Simulation summary

Within PBEsol, Ga_{Al} (next to 6 Ni) in Pt2Ni2Cu2Al9 (space group P-3m1) (sublattice concentration 1/27) is found to have a substitution energy E_sub of 0.35 eV.
Within r2SCAN, Pb_{In} (next to 6 Pd) in Y2PtPd3In2 (space group P3m1) (sublattice concentration 1/8) is found to have a substitution energy E_sub of 0.54 eV.
Within HSE06, W substituting for Ta in TaAs (space group I41md) (1 in 18) (remark: doubtful: it includes the strain energy of another functional's geometry) is found to have a substitution energy E_sub of 1.66 eV.
Within HSE06, Ge_{Bi} in RbInBiH (space group R3m) (sublattice concentration 1/8) is found to have a substitution energy E_sub of 1.31 eV.
Ga_{Al} in L21 TiCu2Al (sublattice concentration 1/8) was studied in PET-OMat-S (machine-learned potential), where its substitution energy E_sub equals 0.30 eV.
Within SG4, Sn_{Si} (4-fold site) in CoPdGe2Si2 (space group R3m) (sublattice concentration 1/8) (remark: doubtful: it includes the strain energy of another functional's geometry) is found to have a substitution energy E_sub of 0.54 eV.
Nb_{Ta} in TaRhNiZn (space group I-4m2) (sublattice concentration 1/8) was studied in r2SCAN, where its substitution energy E_sub equals 0.12 eV.
P substituting for Ga in Ga2S2Te (space group I41md) (1 in 12) was studied in r²SCAN+rVV10 (remark: doubtful: it includes the strain energy of another functional's geometry), where its substitution energy E_sub equals 2.77 eV.
Nb_{W} in WSi4C5 (space group R3m) (sublattice concentration 1/4) was studied in r²SCAN+SOC, where its substitution energy E_sub equals -1.01 eV.
Within r²SCAN+D3(BJ), Zr_{Ti} (14-fold site) in omega-phase titanium (sublattice concentration 1/36) is found to have a substitution energy E_sub of 0.32 eV.
Within PET-MAD-S 1.6 (machine-learned potential), Ge_{V} in L12 VCo3 (sublattice concentration 1/8) is found to have a substitution energy E_sub of 0.52 eV.
Zn_{Ti} in cubic Laves phase TiCo2 (sublattice concentration 1/8) was studied in r²SCAN+rVV10, where its substitution energy E_sub equals 0.99 eV.
Mg_{Li} in Li2SrSnSe4 (space group I-42m) (sublattice concentration 1/8) was studied in r2SCAN, where its substitution energy E_sub equals 1.18 eV.
La_{Ta} in D022 tantalum trialuminide (sublattice concentration 1/9) was studied in HSE06, where its substitution energy E_sub equals 2.18 eV.
Within r²SCAN+rVV10+SOC, Te substituting for Se (next to 4 Sr and 2 Y) in Sr4YSe5 (space group I4/m) (1 in 15) is found to have a substitution energy E_sub of 0.92 eV.
Within optB88-vdW, As substituting for Se (site 9 of 9) in Ta4MoSSe9 (space group Cm) (1 in 27) (remark: doubtful: it includes the strain energy of another functional's geometry) is found to have a substitution energy E_sub of 1.43 eV.
Within LDA, B_{N} in Zr3InN2 (space group P6_3/mmc) (sublattice concentration 1/12) (remark: doubtful: it includes the strain energy of another functional's geometry) is found to have a substitution energy E_sub of 3.19 eV.
Within PET-MAD-S 1.6 (machine-learned potential), Se_{As} (site 6 of 7) in Ga5Al3PAs7 (space group P1) (sublattice concentration 1/14) is found to have a substitution energy E_sub of -0.32 eV.
Zr_{Hf} in Hf2TaPt9 (space group P4/mmm) (sublattice concentration 1/4) was studied in PBEsol, where its substitution energy E_sub equals 0.14 eV.
Within HSE06, Li substituting for Si in FeSi-type RuSi (space group P213) (1 in 16) (remark: doubtful: it includes the strain energy of another functional's geometry) is found to have a substitution energy E_sub of 2.17 eV.
Bi_{Pb} (4-fold site) in Pb7F12Br2 (space group P-6) (sublattice concentration 1/14) was studied in optB88-vdW (remark: doubtful: it includes the strain energy of another functional's geometry), where its substitution energy E_sub equals 2.22 eV.
Cd_{In} (site 1 of 5) in In5Ga3Te2Se6 (space group P1) (sublattice concentration 1/10) was studied in r²SCAN+D3(BJ), where its substitution energy E_sub equals 0.88 eV.
Within PET-OMat-S (machine-learned potential), P_{N} (site 1 of 2) in CoSb2-type iridium pernitride (sublattice concentration 1/32) (remark: doubtful: the cell isn't fully relaxed) is found to have a substitution energy E_sub of -0.34 eV.
Within PBEsol, Mn_{Mg} (3-fold site) in Mg3BN3 (magnesium boron nitride) (space group P6_3/mmc) (sublattice concentration 1/24) is found to have a substitution energy E_sub of 1.95 eV.
Al_{Ga} (site 1 of 3) in Ga7Te10 (space group R32) (sublattice concentration 1/14) was studied in PBEsol, where its substitution energy E_sub equals -0.03 eV.
Bi_{Sb} (site 1 of 3) in In5GaP3Sb3 (space group P3m1) (sublattice concentration 1/9) was studied in r2SCAN, where its substitution energy E_sub equals 0.49 eV.
Within r²SCAN+rVV10, Zn_{Si} in Ba3SiO5 (tribarium silicate) (space group I4/mcm) (sublattice concentration 1/4) is found to have a substitution energy E_sub of 8.88 eV.
Ge_{Ga} (next to 1 As and 3 Sb) in InGa3As3Sb (space group P3m1) (sublattice concentration 1/12) was studied in PBEsol (remark: doubtful), where its substitution energy E_sub equals 0.81 eV.
Co_{Pt} (14-fold site) in CaSc2Pt3 (space group P4/mmm) (sublattice concentration 1/12) was studied in r2SCAN, where its substitution energy E_sub equals 2.33 eV.
Within SevenNet-0 (machine-learned potential), Fe_{Pt} in Pt (platinum) (space group Fm-3m) (sublattice concentration 1/27) is found to have a substitution energy E_sub of -0.09 eV.
Ti_{Sc} (next to 2 As and 3 S) in Sc8As4S3 (space group C2/m) (sublattice concentration 1/16) was studied in r²SCAN+rVV10, where its substitution energy E_sub equals 1.46 eV.
Within HSE06, Ge_{O} in delafossite ScCuO2 (space group R-3m) (sublattice concentration 1/14) is found to have a substitution energy E_sub of 8.20 eV.